First-principles data

compound & symmetry & lab value & functional & remark & formation energy [eV per atom] \\
\hline
In$_2$CuO$_4$ & I4/mmm, no. 139 & - & hybrid DFT (HSE06) & - & -0.76 \\
CuInSiO4 & Imma & - & LAK & doubtful: it includes the strain energy of another functional's geometry & -1.99 \\
ZrV$_2$S$_3$Se$_3$ & P3m1, no. 156 & - & DFT (r2SCAN) & doubtful: it includes the strain energy of another functional's geometry & -1.08 \\
Ca2CdTe2S & Immm & - & optB88-vdW & - & -1.42 \\
Ba$_2$MgSe$_2$I$_2$ & I4/mmm, no. 139 & - & SevenNet-0 (machine-learned potential) & - & -1.80 \\
fluorite CaF$_2$ & - & formation enthalpy -1219.6 kJ/mol (fluorite, 298 K) & DFT (r2SCAN) & - & -4.25 \\
TaW$_2$Ge$_6$ & C222, no. 21 & - & vdW-DF3-opt1 & - & -0.01 \\
CsKSb$_2$STe$_2$Se & P1, no. 1 & - & DFT (PBEsol) & - & -0.58 \\
AlSb & P63/mmc & AlSb (F-43m): formation enthalpy -50.4 kJ/mol, or -0.261 eV/atom (298 K) & TM & - & 0.03 \\
Ge2P3N & P21 & - & DFT (PBEsol) & - & 0.12 \\
TiSn$_2$O$_6$ & P$\bar{3}$1m, no. 162 & - & RPA@r2SCAN & - & -2.20 \\
La2Cu2GeGa & P-6m2 & - & PET-OMat-S (machine-learned potential) & - & -0.54 \\
ZrRuRh$_2$B & P4/mmm, no. 123 & - & revTPSS & - & -0.65 \\
ordered Ta$_{0.5}$Nb$_{0.5}$C & R3m, no. 160 & - & DFT (r2SCAN) & - & -0.67 \\
Be$_2$Cd$_3$S$_3$Te$_2$ & R3m, no. 160 & - & DFT (PBEsol) & - & -0.48 \\
Cu$_2$ZnSiSeSTe$_2$ & Cm, no. 8 & - & PET-MAD-S 1.6+D3(BJ) (machine-learned potential) & - & -0.37 \\
YZn$_2$Al & Amm2, no. 38 & - & SOGGA & doubtful: it includes the strain energy of another functional's geometry & -0.39 \\
SnCd$_2$Hg$_2$Se$_5$ & I$\bar{4}$m2, no. 119 & - & DFT (r2SCAN) & - & -0.41 \\
Fe$_3$CoNi$_2$Ge$_2$ & Fmmm, no. 69 & - & PET-OMat-S (machine-learned potential) & - & -0.13 \\
WCu$_5$ & P$\bar{6}$2m, no. 189 & - & r2SCAN+SOC & - & 0.29 \\
MoSnO$_4$ & P2$_1$3, no. 198 & - & DFT (PBEsol) & doubtful: two programs disagree under PBEsol & -1.80 \\
LaIr & R$\bar{3}$m, no. 166 & - & MS-PBEl & - & -0.55 \\
Ra$_3$BaO$_4$ & Cmmm, no. 65 & - & optB86b-vdW & - & -2.62 \\
Si$_7$C & Cm, no. 8 & - & DFT (PBEsol) & - & 0.20 \\
TiIr$_2$In & I4/mmm, no. 139 & - & DFT (PBEsol) & - & -0.56 \\
gamma-GeSe & - & GeSe (Pnma): formation enthalpy -50.3 kJ/mol, or -0.26066 eV/atom (298.15 K) & TPSS & doubtful: it includes the strain energy of another functional's geometry & -0.28 \\
RbHgScF6 & P312 & - & hybrid DFT (HSE06) & doubtful: it includes the strain energy of another functional's geometry & -3.01 \\
KLiZnSe2 & I-4m2 & - & DFT (PBEsol) & - & -1.05 \\
AgGaSTe & I2$_1$2$_1$2$_1$, no. 24 & - & rev-vdW-DF2 & - & -0.42 \\
Sr$_3$PN & Cm, no. 8 & - & DFT (PBEsol) & - & -0.73 \\
Pd5GeP & P4/mmm & - & optB88-vdW & - & -0.40 \\
Au4CuGaAs & P4/mmm & - & DFT (PBEsol) & - & 0.01 \\